[rVV10] ordered SnS0.5Se1.5 (No. 164): lowest optical phonon at the zone centre (negative if imaginary) = 52.36 cm⁻¹
[PBEsol] SrMgIn2 (No. 225): lowest optical phonon at the zone centre (negative if imaginary) = 76.58 cm⁻¹
[PET-MAD-S 1.6+D3(BJ) (machine-learned potential)] ε-indium sulfide: lowest optical phonon at the zone centre (negative if imaginary) = 64.51 cm⁻¹
[PBEsol] BaMg4Ga2Sn (P4/mmm): lowest optical phonon at the zone centre (negative if imaginary) = 77.28 cm⁻¹